- Ba4Bi2O (I4/mmm), (103) surface, ending in half a plane of Ba over Bi: r²SCAN+rVV10 calculated surface gap 0.74 eV
- bixbyite In2O3, N substitutional on O (NO), in the growth that favours it most: r²SCAN with HSE06 band edges defect formation energy ΔH_D,q (q = +3, E_F = E_V) -0.89 eV, defect formation energy ΔH_D,q (q = +2, E_F = E_V) 0.22 eV, defect formation energy ΔH_D,q (q = 0, E_F = E_V) 2.88 eV, defect formation energy ΔH_D,q (q = -1, E_F = E_V) 4.89 eV
- zircon-type ScPO4 (I41/amd), Zr on Sc's site: r²SCAN with HSE06 band edges unpaired electron count at charge +1 0.00, unpaired electron count at charge 0 1
- ordered Mg0.5Zn0.5Se (Pmc2_1), antisite Se on the Zn sublattice (SeZn): HSE06 (+2/+1) level relative to the valence band maximum 0.27 eV, (+2/+1) level's depth below the conduction band minimum 2.73 eV, (+1/0) level relative to the valence band maximum 0.66 eV, (+1/0) level's depth below the conduction band minimum 2.33 eV, (0/-2) level relative to the valence band maximum 1.88 eV, (0/-2) level's depth below the conduction band minimum 1.12 eV